bixbyite In₂O₃, substitutional Co impurity at the In site, 6-fold O-coordinated In site, mean distance 2.18 Å, total magnetic moment 1 μB for q = +1 and 2 μB for q = 0, metastable configuration for q = 0 by DD-r2SCAN (remark: a lower electronic state was found; such barriers missed their lab check, and real ones can be far lower) → Marcus capture barrier (electron capture at charge +1) 0.31 eV